Computed values

BaSrBi (Imm2), (010) surface, 5.3 Å film
functional: PBE
nearest-neighbor distance averaged over all atoms: 3.451 Å
z_max − z_min of the slab's atomic positions: 5.105 Å
shortest nearest-neighbor distance: 3.340 Å

SiGe (P-3m1), (11-20)-oriented surface, hydrogen-terminated film, 7.9 Å thick
functional: PBE
distance between the slab's top and bottom atomic planes, not counting H: 6.000 Å
shortest distance between non-H atoms: 2.364 Å